DFT results

When a nearest-neighbor H_{i}–Va_{Ga} pair in zinc-blende GaAs (charge -2, C3v symmetry, local vibrational mode: the highest of 2, mainly a stretch of As-H) is calculated with PBEsol at r2SCAN's lattice, the harmonic frequency calculated in the 64-atom host supercell with one k-point is 1993 cm-1.

When a C atom (in CH2O2; bonded to H and 2 O, and to Si of the surface) of reacted HCOOH (inserted into a surface Si-Si bond) on Si(100)-(2×1), with one F on each dimer atom (coverage 0.85 per nm²) is calculated with r2SCAN+rVV10 (remark: other products may be lower), the d_C-H is 1.10 angstrom, the shortest C–O bond length is 1.41 angstrom, the length of the longest carbon–oxygen bond is 1.42 angstrom, the carbon–silicon bond distance to the surface is 1.93 angstrom and the height above the topmost non-hydrogen atom of the adsorbate-free surface is 0.0 angstrom.

We ran rev-vdW-DF2 on an ordered monolayer of the phosphonic acid C12H24F3O3P (R-PO(OH)2 → RPO3H* + ½ H2, R = 12,12,12-trifluorododecyl) on bare (100) surface of TiN (coverage 3.2 molecules nm⁻², 2 per surface cell) (remark: not checked against measurements) and found that its ΔE_rxn per molecule (vs uncoated surface + gas, negative if favourable) is -3.94 eV, its SAM formation energy per area vs the unfunctionalized surface and gas-phase precursor (favorable when negative) is -12.6 eV/nm² and its Φ_bare is 3.18 eV.

When a nearest-neighbor B_{C}–Al_{Si} pair in 4H-SiC (space group P6_3mc) (4H polytype, charge -1, spin 1/2, on the hexagonal site of Si and the quasi-cubic site of C, about Cs symmetry, nucleus: B with 3 Si at 1.91 Å and 1 Al at 2.12 Å, part of the defect and with the most spin) is calculated with r2SCAN on HSE06 geometries (remark: in a test radical the isotropic part was over 25% off the all-electron value), the isotropic ¹¹B hyperfine coupling constant is 42.8 MHz and the ¹¹B anisotropic hyperfine constant b (A∥ = a + 2b) is 31.7 MHz.

We ran r2SCAN on HSE06 geometries on a nearest-neighbor S_{O}–C_{O} pair in m-HfO2 (charge -1, spin 1/2, on the O site with 4 Hf at a mean 2.20 Å and the O site with 3 Hf at a mean 2.08 Å, about C1 symmetry, nucleus: S with 4 Hf at 2.37 to 3.02 Å, 1 C at 2.39 Å and 1 O at 2.70 Å, part of the defect, 2.39 Å from the atom with the most spin) (remark: this charge is never the stable one; the isotropic part lacks core polarization) and found that its ³³S hfcc a_iso is 63.8 MHz and its anisotropic ³³S hyperfine parameter b (A∥ = a + 2b) is 19.2 MHz.

When an O atom (neighbours Ga at 1.85 Å (which has 4 O), Zn at 1.93 Å (4 O), Zn at 2.03 Å (4 O)) in amorphous indium gallium zinc oxide with an atomic ratio of In:Ga:Zn = 1:3:6 (pristine structure from quench run 8, 1 eV line broadening, absolute energy scale set by the measured peak of ZnO) is calculated with r2SCAN with a full core hole (remark: such values missed their lab check; a learned potential made the glass), the leading-edge position of the O K-edge XAS at σ_abs = 0.25 Mb is 532.03 eV, the normalized first moment of the O K-edge XAS spectrum over 528–548 eV is 538.48 eV, the energy position of peak 1 of 3 in the O K-edge X-ray absorption near-edge structure is 533.8 eV, the O K-edge XAS peak position (peak 2 of 3) is 536.6 eV and the O K-edge photoabsorption peak location (no. 3 of 3) is 547.1 eV.

We ran r2SCAN+rVV10//rev-vdW-DF2 on CH3CH(CH3)CH3 adsorbed on Al-terminated Ni2Al3(10-11) (remark: the same calculation in rev-vdW-DF2 missed its lab check on binding energies) and found that its Gibbs adsorption energy within the harmonic approximation at 200 °C and 10 Pa is 0.69 eV, its Gibbs adsorption energy within the harmonic approximation at 300 °C and 10 Pa is 0.90 eV and its Gibbs adsorption energy within the harmonic approximation at 400 °C and 10 Pa is 1.12 eV.

We ran HSE06 on the point defect Ta_{In} in zinc-blende InP (total magnetic moment 1 μB for q = +1 and 2 μB for q = 0) (remark: such barriers missed their lab check, and real ones can be far lower) and found that its Eb,n (classical, CC diagram, q = +1 before capture) is 0.17 eV, its Eb (Marcus), electron capture, q = +1 is 0.17 eV and its hole capture barrier from Marcus theory (initial charge state 0) is 1.35 eV.

When SiCl4(ads) → SiCl3(ads) + Cl(ads) on iPr-dad-precovered (0.6 nm⁻²) Co/Si-terminated CoSi(100) (1.56 nm² cell, iPr-dad: 1,4-diisopropyl-1,4-diazabutadiene) is calculated with harmonic transition-state theory on RPBE//rev-vdW-DF2 (remark: any barrier to entering the layer is left out; DFT didn't follow the whole path; may be too fast, as any rise to the separated fragments isn't counted), the log10 of the reactive sticking probability at 300 °C, assuming no blocking by the layer is -12.7.

We ran r²SCAN on an extra Co atom in amorphous SiO2 with one OH group to six Si (mean over cells' lowest sites) (remark: not checked against measurements; the glass is a bond-switching model; charge or spin leaves the guest in some cells; inside a band) and found that its ε(+3/+2) − Ev is -1.39 eV.

We ran r2SCAN+rVV10 on the band of the symmetric C-H stretch of CH3 bonded to Ru (one mode per cell) at the reacting site after the step Pt(MeCp)Me3 → Pt(MeCp)Me2* + Me* on Ru(0001) with 0.25 ML of O in hcp hollows, (2×2) (A_cell = 1.0 nm²) (remark: such values missed their lab check in r2SCAN+rVV10; the product may have lower forms) and found that its harmonic vibrational wavenumber ν̃ is 2989 cm-1, its Morse-corrected vibrational frequency is 2856 cm-1 and its harmonic frequency with H replaced by D is 2137 cm-1.

When an unsupported 6-cation-layer ZrO2 (-111) slab cleaved from the monoclinic P21/c phase (bare, 1 Si_Zr per 44 Å² cell, dopants in the middle layers) is calculated with r2SCAN+rVV10 (remark: not checked against measurements), the mean doping-induced bond-vector change in cation layer 1 from the surface, averaged over both faces is 0.08 angstrom, the mean doping-induced bond-vector change in cation layer 2 from the surface, averaged over both faces is 0.12 angstrom and the mean doping-induced bond-vector change in cation layer 3 from the surface, averaged over both faces is 0.29 angstrom.

We ran RPBE on an O vacancy near the interface of SiO2 on polar Al0.25Ga0.75N surfaces (5.9 Å into the amorphous SiO2 from interface 1, the metal face, (0001), of Al0.25Ga0.75N against SiO2, total charge 0, reaction: among the atoms of Si-Si + H2, a step that breaks H-H and forms Si-H and Si-H) (remark: one path at one site in one model; a more direct path may be much lower; may include a change elsewhere in the stack; not checked against measurements) and found that its Ea,rev is 4.37 eV.

We ran r2SCAN+rVV10 on the removal of one surface atom as GaBr3(g) on GaN(10-10), with one NH2 on each top Ga and one H on each top N, after replacing 4.1 NH2 per nm² by Br (0.99 nm² cell) (remark: not checked against measurements; an upper bound) and found that its minimum removal energy over the sites sampled, any ligands coming from the surface is 9.09 eV.

When Sn substituting for Al at the (112)[1-10] symmetric tilt grain boundary in θ-CuAl2 (1.21 solute atoms per nm²) is calculated with LAK + Landauer transport (remark: the same calculation in r2SCAN missed its lab check on pure metals' clean boundaries; may include another fault beside the boundary; a lower structure may exist; may not be converged), the ΔRA relative to the clean boundary is 0.014 fΩ m², the ASR (area-specific resistance) is 0.626 fΩ m², the average electron reflection coefficient is 37.9 % and the conductance per area from the Landauer formula is 0.6052 ×10¹⁵ S/m².

We ran r²SCAN on the point defect Cd_{Zr} in HfZrO4 (space group Cmmm) (remark: this charge state isn't settled) and found that its minimum Cd–O interatomic distance in charge state +1 is 2.11 angstrom, its displacement of Cd from the lattice site in charge state +1 is 0.35 angstrom, its minimum Cd–O interatomic distance in charge state -1 is 2.21 angstrom and its displacement of Cd from the lattice site in charge state -1 is 0.00 angstrom.